Computed values

dangling bond on an N atom bonded to two Si, near the Si3N4–Si(001) interface, 3.0 Å into the amorphous Si3N4 from interface 1, total charge 0, reaction: N-H + H′2 → N-H′ + HH′
functional: RPBE
remark: one path at one site in one model; not checked against measurements
energy of the initial state relative to the neutral passivated site alone and H2 in the gas: 0.63 eV
energy of the transition state relative to the neutral passivated site alone and H2 in the gas: 2.64 eV

Al3Ru2 [I4/mmm], B bound to the Al vacancy, the lowest of the inequivalent Al sites, B next to 4 Ru and 1 Al, including the vacancy's formation, B taken from α-rhombohedral B, removed Al referred to the pure element
functional: r²SCAN+rVV10 on rescaled r²SCAN geometries
remark: not checked against measurements
solution energy (without zero-point energy): 1.37 eV

O grain boundary diffusion along the Σ9 (221)[1-10] symmetric tilt boundary in fcc Ir
functional: RPBE
remark: the same calculation in r2SCAN missed its lab check
segregation energy from its most stable site in bulk Ir (negative if bound): -0.86 eV

Si, Cr interstitial defect neighboring a substitutional Au atom (Cr_i–Au_Si), in its lowest form at each charge
functional: HSE06
relaxation volume (charge 0): 10.2 Å³
slope of the formation energy with tensile biaxial strain in the (001) plane (charge 0): -78 meV/%
slope of the formation energy with tensile strain under uniaxial stress along [110] (charge 0, minimum over orientations): -72 meV/%
slope of the formation energy with tensile strain under uniaxial stress along [110] (charge 0, maximum over orientations): -2 meV/%

reaction Rh(acac)* → Rh* + acac* on Rh(100), acac: acetylacetonate
functional: rev-vdW-DF2
remark: the barrier may be too low, as DFT didn't follow the whole path
Rh-O distance in the transition state (breaking bond): 2.83 Å
magnitude of the transition state's imaginary frequency (rigid slab): 125 cm-1
net Bader charge on the adsorbate in the transition state: -0.73 e
zero-point correction to the forward barrier: -0.03 eV

HfSiO4 [I4_1/amd], N replacing O neighboring La replacing Hf (N_O–La_Hf), charge 0, Cs symmetry
functional: RPBE at r²SCAN's lattice
bond length N-Si (at the defect): 1.745 Å

interstitial Cl in amorphous In-Zn-O with an In/Zn atomic ratio of 1/1, at a site where it rests at charge -1 as a chloride ion, with Cl bonded to Zn at 2.36 Å, Zn at 2.51 Å, Zn at 2.69 Å, Fermi level at the conduction band minimum, against ½Cl2
functional: HISS
remark: a learned potential made the glass; not checked against measurements; one site in one model
formation energy (charge -1): -1.13 eV

a bilayer of ZrSSe (Se-Zr-S from the bottom) on ZrSe2 in AbC AbC stacking, sites lettered from the bottom, anions in capitals, strained to a common lattice
functional: optB86b-vdW
remark: not checked against measurements
valence band maximum relative to the vacuum above: -5.604 eV
conduction band minimum relative to the vacuum above: -5.324 eV

BN [F-43m], interstitial H next to interstitial H, charge +1, spin 1/2, about C3v symmetry, nucleus: N with 4 B at 1.51 to 1.57 Å, 3.07 Å from the atom with the most spin, mean of 3 alike
functional: r²SCAN on HSE06 geometries
remark: this charge is never the stable one
net spin on the atom (in its Voronoi cell): 0.014 electrons

a-In–Ga–Zn–O with cation ratio In:Ga:Zn = 2:3:1, Ga atom (bonded to 5 O; to 4 O without the defect; 3.22 Å from the defect) at interstitial H (charge -1; as H on metal; nearest metals In at 1.8 Å, Ga at 1.9 Å, In at 2.5 Å, Zn at 2.6 Å and In at 3.2 Å)
functional: HSE06 on r²SCAN geometries
remark: such values missed their lab check; a learned potential made the glass; usually not the lowest form at this charge
quadrupole coupling C_Q of ⁷¹Ga: 11.6 MHz

regular Si-Si bond with added NH near the interface of Si4O5N2 on Si(001), 0.1 Å into the amorphous Si4O5N2 from interface 2
functional: TASK
remark: one site in one model; one charge is only metastable; a lower structure may be missing; the same calculation in HSE06 missed its lab check
transition level above valence band of Si (+2/+1): -0.26 eV

Ru substituting for Si at the coincidence interface of C54 TiSi2(001) with bcc Ta(110), one solute atom per 1.18 nm², matched at 6:15 surface cells, rotated by 10.7°, Ta strained by 1.6% and 0.2%, with a the shortest axis and c the longest
functional: r2SCAN
remark: not checked against measurements; an idealized interface, with no sites tried inside the Ta; the conductor would break within itself first
free-surface segregation energy from a substitutional site in bulk TiSi2 (negative if bound) (solute on the Ta fracture surface): -1.36 eV